Calculations on the (v<sub>N</sub>–Cd<sub>Ga</sub>) defect complex in alpha-gallium mononitride (charge +1, spin 1/2, about Cs symmetry, nucleus: Cd with 3 N at 2.17 to 2.18 Å, part of the defect and with the most spin) with PBEsol on HSE06 geometries (remark: this charge is never the stable one; the isotropic part lacks core polarization) yield an isotropic ¹¹¹Cd hyperfine coupling a of -365 MHz and an axial ¹¹¹Cd hyperfine coupling b (A∥ = a + 2b) of -52.4 MHz.